Calculated properties

Compound & Symmetry & Case & Method & Result \\
\hline
CuAlGe$_2$As$_4$ & I$\bar{4}$2m & - & DFT-r2SCAN & theoretical band gap 0.00 eV \\
Ba4CoO5 & Pmmm & - & DFT-r2SCAN & enthalpy of formation -2.43 eV per atom \\
Zr2IBr3 & Pm & - & r2SCAN+rVV10 & V/N 26.5 A^3/atom \\
Sc2Ni2Sn & P4/mbm & - & DFT-r2SCAN & compression modulus 112 GPa \\
Cs$_2$Cu$_3$Zn$_3$Se$_6$ & R32 & - & r2SCAN+rVV10 & V/N 23.8 A^3/atom \\
Pt$_2$FeGa & I4/mmm & - & DFT-r2SCAN & density 15.03 g/cm3; E$_{hull}$ (compound itself excluded from the hull) 56 meV/atom; E$_{coh}$ per atom 5.19 eV per atom; N(E$_F$) 0.32 per eV per atom \\
CsRb$_2$HfF$_7$ & P4/mbm & compare: mixture & DFT (LDA) & DFT-LDA atomic volume 17.66 A^3/atom; E$_f$ (LDA) -3.479 eV per atom \\
KMn2O4 & P21/m & - & DFT-r2SCAN & largest site-resolved magnetic moment 3.22 μ_B; J$_s$ 0.00 T; energy advantage of parallel spin alignment over the best alternative arrangement -19 meV per magnetic atom \\